Simulation summary

LDA run on orthorhombic La2InGe (110) surface [Amm2], t_film = 9.4 Å finished: D(E) averaged from about 0.2 eV below to about 0.2 eV above E_F = 0.982 states/eV per atom
PET-OMat-S (machine-learned potential) run on monoclinic InGa6P2N2Sb3 [Cm] finished: formation enthalpy = -0.06 eV per atom